Simulation summary

At the r2SCAN+U level, Ta3V5O20 in P1 shows a crystallographic density Dx of 4.13 g cm⁻³ and a ΔE vs. competing phases of 19 meV per atom.